Computed values

When Zn/Ta co-doped zinc-blende GaN (33.3% Zn and 16.7% Ta, as fractions of cation sites) (stress-free, Ga₂₄Zn₁₆Ta₈N₄₈ SQS supercell, one configuration) is calculated with HSE06 on r2SCAN+rVV10 geometries (remark: not checked against measurements), the VBM position with the wurtzite VBM as zero, anion-aligned is -0.21 eV and the conduction band minimum relative to that of the wurtzite phase, anion-aligned is -0.53 eV.